GeSi3C (P1), S_C center (next to 3 Ge and 1 Si), 1 in every 6 substituted by PBEsol => substitutional energy -0.57 eV
In₂BAs₃ (P3m1, trigonal), substitutional Zn on the B site, under +3% of biaxial strain in the (0001) plane (on the ordered crystal's own axes), 1 in 4 by revPBE (remark: doubtful: it includes the strain energy of another functional's geometry) => substitutional energy -2.39 eV
Nb2AsP (Imm2), Te substituting for P, 1 in 9 by r2SCAN+SOC (remark: doubtful: it includes the strain energy of another functional's geometry) => substitutional energy 2.14 eV
MgMnTe2 (magnesium manganese telluride) (P-4m2), Ca_Mg center, 1 in every 8 substituted by PBE => substitutional energy -0.88 eV
cubic strontium titanium oxide (Pm-3m), Ga_Ti center, 1 in every 8 substituted by RPBE (remark: doubtful: it includes the strain energy of another functional's geometry) => substitutional energy 5.68 eV
CdAl2HfO6 (cadmium aluminum hafnium oxide) (P-3m1), Zn_Cd center, 1 in every 4 substituted by PBE => substitutional energy -0.35 eV
chalcopyrite BeSnAs2 (I-42d), Ge substituting for Sn, 1 in 8 by revPBE => substitutional energy 0.15 eV
Mo2Pt4NiSi5 (molybdenum platinum nickel silicide) (Pm), Sb_Si center (site 5 of 5), 1 in every 10 substituted by r2SCAN => substitutional energy 0.73 eV
ZrNbC2 (zirconium niobium carbide) (R-3m), W_Nb center, 1 in every 7 substituted by vdW-DF-cx (remark: doubtful: it includes the strain energy of another functional's geometry) => substitutional energy 1.29 eV
WHfS2Te2 (P-6m2), P_Te center, 1 in every 8 substituted by PBE (remark: doubtful: it includes the strain energy of another functional's geometry) => substitutional energy 0.15 eV
GeSi5 (C2/m), Sb substituting for Si (site 2 of 5), 1 in 30 by rSCAN (remark: doubtful: it includes the strain energy of another functional's geometry) => substitutional energy 0.98 eV
CdSnPSb (R3m), S_P center, 1 in every 7 substituted by PBE (remark: doubtful) => substitutional energy -0.84 eV